First-principles data

When Hf4Fe3Ir intermetallic (space group #123) is calculated with DFT-PBEsol, the C44 is 67.50 GPa, the highest Γ-point phonon frequency of the simulation cell is 225.4 cm^-1, the νH is 0.352, the longitudinal sound velocity vl (polycrystalline) is 4.373 km s⁻¹, the S-wave velocity of the polycrystalline material is 2.087 km s⁻¹ and the θD^el is 280.4 K.

When tantalum arsenide (space group #109) is calculated with PET-OMat-S (machine-learned potential), the mean atomic volume is 17.6 Å3/atom.